Computed values

Task: estimate the r²SCAN shifted to the HSE06 gap result for rhombohedral O12 Sc6 Se1 [#148].
Answer: n(E ⊥ c) at 589 nm 2.08 and index of refraction along c at a wavelength of 589 nm 2.05

Task: estimate the r²SCAN shifted to the HSE06 gap result for monoclinic I1 O7 Sr3 [#8].
Answer: 589 nm refractive index for polarization 22° off the c-axis 1.81, b-axis refractive index at 589 nm 1.84 and refractive index for 589 nm light polarised at an angle of 55° to the a-axis 1.89

Task: estimate the r²SCAN shifted to the HSE06 gap result for monoclinic In1 Li2 S4 Y1 [#10].
Answer: refractive index nearly perpendicular to (100) at a wavelength of 589 nm 2.50, b-axis refractive index at 589 nm 2.60 and 589 nm refractive index for polarization 9° off the c-axis 2.60

Q: What does r²SCAN+rVV10 shifted to the HSE06 gap give for trigonal Hg1 I6 Y2 [#162]?
A: The n(E ⊥ c) at 589 nm is 2.16 and the index of refraction along c at a wavelength of 589 nm is 2.18.

Task: estimate the r²SCAN shifted to the HSE06 gap result for monoclinic Br1 P7 Sr2 [#11].
Answer: 589 nm refractive index for polarization 21° off the c-axis 2.83, refractive index for 589 nm light polarised at an angle of 26° to the a-axis 2.94 and b-axis refractive index at 589 nm 2.97

Q: What does r²SCAN+rVV10 shifted to the HSE06 gap give for trigonal Br2 Mg1 [#164]?
A: The n(E ⊥ c) at 589 nm is 1.88 and the index of refraction along c at a wavelength of 589 nm is 1.86.

Q: What does r²SCAN+U shifted to the HSE06 gap give for trigonal Ag1 F6 Ga1 Ni1 [#163]?
A: The n(E ⊥ c) at 589 nm is 1.52 and the index of refraction along c at a wavelength of 589 nm is 1.51.

Task: estimate the r²SCAN shifted to the HSE06 gap + spin-orbit coupling result for rhombohedral F1 Ir1 S1 [#160].
Answer: n(E ⊥ c) at 589 nm 3.36 and index of refraction along c at a wavelength of 589 nm 2.35

Q: What does r²SCAN+rVV10 shifted to the HSE06 gap give for tetragonal Mg4 Mn1 S1 Te4 [#82]?
A: The n(E ⊥ c) at 589 nm is 2.38 and the index of refraction along c at a wavelength of 589 nm is 2.37.

Task: estimate the r²SCAN+rVV10 shifted to the HSE06 gap result for monoclinic F2 H4 Mn1 N2 [#12].
Answer: 589 nm refractive index for polarization 32° off the c-axis 1.86, refractive index for 589 nm light polarised at an angle of 48° to the a-axis 1.96 and b-axis refractive index at 589 nm 2.37

Q: What does r²SCAN shifted to the HSE06 gap + spin-orbit coupling give for rhombohedral At1 Bi1 Ra2 [#166]?
A: The n(E ⊥ c) at 589 nm is 2.66 and the index of refraction along c at a wavelength of 589 nm is 3.17.

Task: estimate the r²SCAN shifted to the HSE06 gap result for CuSnF6 [P-1].
Answer: refractive index for 589 nm light polarised at an angle of 50° to the a-axis 1.46, principal refractive index at 589 nm (35° from b) 1.48 and 589 nm refractive index for polarization 55° off the c-axis 1.49

Q: What does r²SCAN shifted to the HSE06 gap give for orthorhombic Ag1 Cr1 Se3 Sn1 [#63]?
A: The refractive index n_a at 589 nm is 4.00, the b-axis refractive index at 589 nm is 4.10 and the index of refraction along c at a wavelength of 589 nm is 4.29.

Q: What does r²SCAN+rVV10 shifted to the HSE06 gap give for orthorhombic F5 O2 Ta1 [#44]?
A: The refractive index n_a at 589 nm is 1.50, the b-axis refractive index at 589 nm is 1.50 and the index of refraction along c at a wavelength of 589 nm is 1.51.

Q: What does r²SCAN shifted to the HSE06 gap give for tetragonal Cu4 Hf1 Se4 [#121]?
A: The n(E ⊥ c) at 589 nm is 3.01 and the index of refraction along c at a wavelength of 589 nm is 3.02.

Q: What does r²SCAN shifted to the HSE06 gap + spin-orbit coupling give for hexagonal Te2 W1 [#187]?
A: The n(E ⊥ c) at 589 nm is 4.46 and the index of refraction along c at a wavelength of 589 nm is 3.30.

Task: estimate the r²SCAN shifted to the HSE06 gap + spin-orbit coupling result for RbKPb2As2 [P3m1].
Answer: n(E ⊥ c) at 589 nm 3.90 and index of refraction along c at a wavelength of 589 nm 2.82

Task: estimate the r²SCAN shifted to the HSE06 gap result for monoclinic Br1 H2 I1 O2 Sr2 [#8].
Answer: 589 nm refractive index for polarization 11° off the c-axis 1.77, b-axis refractive index at 589 nm 1.78 and refractive index for 589 nm light polarised at an angle of 29° to the a-axis 1.78

Task: estimate the r²SCAN+rVV10 shifted to the HSE06 gap result for C12H11F3N6 [P-1].
Answer: principal refractive index at 589 nm (33° from b) 1.46, RI at 589 nm (close to the ab-plane normal) 1.79 and refractive index for 589 nm light polarised at an angle of 55° to the a-axis 1.82

Task: estimate the r²SCAN shifted to the HSE06 gap result for BaCm(CO3)2F [R-3m].
Answer: n(E ⊥ c) at 589 nm 1.79 and index of refraction along c at a wavelength of 589 nm 1.65

Q: What does r²SCAN+rVV10 shifted to the HSE06 gap give for orthorhombic Br1 I3 Np1 [#63]?
A: The refractive index n_a at 589 nm is 2.45, the b-axis refractive index at 589 nm is 2.79 and the index of refraction along c at a wavelength of 589 nm is 2.27.

Q: What does r²SCAN+rVV10 shifted to the HSE06 gap give for orthorhombic LiI·H2O [#51]?
A: The refractive index n_a at 589 nm is 1.82, the b-axis refractive index at 589 nm is 1.88 and the index of refraction along c at a wavelength of 589 nm is 1.90.

Q: What does r²SCAN shifted to the HSE06 gap give for BeInPO4 [Pna21]?
A: The refractive index n_a at 589 nm is 1.93, the b-axis refractive index at 589 nm is 2.07 and the index of refraction along c at a wavelength of 589 nm is 2.25.

Q: What does r²SCAN+rVV10 shifted to the HSE06 gap give for rhombohedral As1 Hg1 P1 [#160]?
A: The n(E ⊥ c) at 589 nm is 4.66 and the index of refraction along c at a wavelength of 589 nm is 4.56.

Q: What does r²SCAN+rVV10 shifted to the HSE06 gap give for monoclinic K2 La1 Pm1 Te4 [#10]?
A: The refractive index at 589 nm normal to the ab plane is 2.60, the refractive index n_a at 589 nm is 2.91 and the b-axis refractive index at 589 nm is 2.91.

Task: estimate the r²SCAN shifted to the HSE06 gap result for rhombohedral As2 Ba2 Eu1 O8 [#166].
Answer: n(E ⊥ c) at 589 nm 1.79 and index of refraction along c at a wavelength of 589 nm 1.81

Q: What does r²SCAN shifted to the HSE06 gap give for LiAcNpO5 [C2/c]?
A: The 589 nm refractive index for polarization 10° off the c-axis is 1.95, the b-axis refractive index at 589 nm is 2.03 and the refractive index nearly perpendicular to (100) at a wavelength of 589 nm is 2.08.

Task: estimate the r²SCAN shifted to the HSE06 gap result for Y(SeO4)F [C2/m].
Answer: b-axis refractive index at 589 nm 1.65, refractive index for 589 nm light polarised at an angle of 44° to the a-axis 1.71 and 589 nm refractive index for polarization 28° off the c-axis 1.71

Q: What does r²SCAN+rVV10 shifted to the HSE06 gap give for tetragonal Ba2 Ca1 I2 O2 [#139]?
A: The n(E ⊥ c) at 589 nm is 2.03 and the index of refraction along c at a wavelength of 589 nm is 2.05.

Task: estimate the r²SCAN+U shifted to the HSE06 gap result for trigonal Cu2 F9 Fe1 [#164].
Answer: n(E ⊥ c) at 589 nm 2.13 and index of refraction along c at a wavelength of 589 nm 2.08

Q: What does r²SCAN shifted to the HSE06 gap give for orthorhombic Be1 Hg1 Se2 [#33]?
A: The refractive index n_a at 589 nm is 2.94, the b-axis refractive index at 589 nm is 3.18 and the index of refraction along c at a wavelength of 589 nm is 3.17.

Task: estimate the r²SCAN+rVV10 shifted to the HSE06 gap result for monoclinic As1 P1 Sb2 [#8].
Answer: refractive index for 589 nm light polarised at an angle of 6° to the a-axis 4.27, RI at 589 nm (close to the ab-plane normal) 4.92 and b-axis refractive index at 589 nm 5.87